1. La3CuN (No. 123): DFT-r2SCAN resistivity from phonons at 300 K (in the basal plane) 61.34 μΩ cm, resistivity from phonons at 300 K (along c) 137.4 μΩ cm, electron-phonon coupling constant λ 1.477, electrons' mean free path at 300 K 1.865 nm
2. Ti2ZnN (No. 166): DFT-r2SCAN resistivity from phonons at 300 K (in the basal plane) 31.49 μΩ cm, resistivity from phonons at 300 K (along c) 40.45 μΩ cm, electron-phonon coupling constant λ 0.511, electrons' mean free path at 300 K 4.277 nm
3. BaZn3Al4 (No. 123), on the lattice of CaZn3Al4: DFT-PBEsol resistivity from phonons at 300 K (in the basal plane) 7.537 μΩ cm, resistivity from phonons at 300 K (along c) 30.44 μΩ cm, electron-phonon coupling constant λ 0.263, electrons' mean free path at 300 K 16.39 nm
4. CaTiCu2Ge (No. 119): DFT-r2SCAN resistivity from phonons at 300 K (in the basal plane) 54.84 μΩ cm, resistivity from phonons at 300 K (along c) 252.8 μΩ cm, electron-phonon coupling constant λ 0.369, electrons' mean free path at 300 K 3.559 nm
5. CaTiPt2Al (No. 119): DFT-r2SCAN resistivity from phonons at 300 K (in the basal plane) 50.15 μΩ cm, resistivity from phonons at 300 K (along c) 81.91 μΩ cm, electron-phonon coupling constant λ 0.545, electrons' mean free path at 300 K 2.821 nm
6. YRh4P3 (No. 123): DFT-r2SCAN resistivity from phonons at 300 K (in the basal plane) 31.33 μΩ cm, resistivity from phonons at 300 K (along c) 24.70 μΩ cm, electron-phonon coupling constant λ 0.332, electrons' mean free path at 300 K 7.472 nm
7. TaNbN2 (No. 174): DFT-r2SCAN resistivity from phonons at 300 K (in the basal plane) 16.11 μΩ cm, resistivity from phonons at 300 K (along c) 14.90 μΩ cm, electron-phonon coupling constant λ 0.123, electrons' mean free path at 300 K 28.64 nm
8. RhAuSn2 (No. 164), on the lattice of NiAuSn2: DFT-r2SCAN resistivity from phonons at 300 K (in the basal plane) 8.094 μΩ cm, resistivity from phonons at 300 K (along c) 20.12 μΩ cm, electron-phonon coupling constant λ 0.435, electrons' mean free path at 300 K 10.37 nm